Calculated properties

## HfVCr₂N₂ (Amm2)
LDA results
remark: doubtful: it includes the strain energy of another functional's geometry
formation energy per atom: -1.11 eV atom⁻¹

## scandium sesquisulfide (R3̄m)
r²SCAN+D3(BJ) results
E_onset (α = 10 μm⁻¹): 2.703 eV
spectral reflectance at 589 nm: 25.29 %
index of refraction at 589 nm: 3.023
extinction coefficient at 589 nm: 0.000
index of refraction at 193 nm: 1.603
extinction coefficient at 193 nm: 1.420

## Ta₂Nb₂C₅ (Cm)
r²SCAN results
unit-cell parameter a: 9.984 angstrom
b-axis lattice constant: 4.381 angstrom
c: 7.060 angstrom
density: 9.242 g/cc
nearest-neighbor distance averaged over all atoms: 2.153 angstrom
conventional unit cell angle β: 135.0 degrees

## GeZnO₂ (P4mm)
LDA results
remark: doubtful: it includes the strain energy of another functional's geometry
formation energy per atom: -1.26 eV atom⁻¹